DFT results

When the neutral Si_Ti defect in TaTiSi4 (space group No. 38) (30 atoms per supercell) is calculated with DFT (PBE), the density of states within about 0.4 eV of the Fermi energy is 0.362 states/eV per atom. When the Ti_Mn defect in GaMnGe (space group No. 129) (dopant: Ti, 12.5%) is calculated with TPSS, the density of states within about 0.4 eV of the Fermi energy is 0.429 states/eV per atom, the spin polarization near the Fermi level is 16.26 %, the net spin magnetic moment per cell is 15.59 μB and the largest single-site spin moment (m_max) is 2.399 μB. When the neutral V_Ti defect (site 3 of 3) in ordered TiGe0.25Si1.75 (space group No. 5) (24 atoms per supercell) is calculated with DFT (PBEsol), the density of states within about 0.4 eV of the Fermi energy is 0.446 states/eV per atom. We ran DFT (PBE) on Ni2Pt (space group No. 164) and found that its density of states within about 0.4 eV of the Fermi energy is 1.450 states/eV per atom, its spin polarization near the Fermi level is -63.42 % and its largest single-site spin moment (m_max) is 0.755 μB. We ran DFT (PBE) on Al substituting for Zn (next to 12 Zn) in MoZn7 (space group Fm-3m) (1 in 28) and found that its density of states within about 0.4 eV of the Fermi energy is 0.274 states/eV per atom. When the neutral V_Se defect in ZrSSe (space group No. 187) (24 atoms per supercell) is calculated with PBE+D3(BJ), the density of states within about 0.4 eV of the Fermi energy is 0.393 states/eV per atom. When NiIr2RuSi8 (space group No. 47) is calculated with DFT (PBEsol), the density of states within about 0.4 eV of the Fermi energy is 0.347 states/eV per atom and the highest Gamma-point phonon wavenumber of the calculated cell is 389.8 cm^-1. We ran DFT (PBE) on ordered Hf0.5Ti0.5Si2 (space group No. 13) and found that its density of states within about 0.4 eV of the Fermi energy is 0.334 states/eV per atom.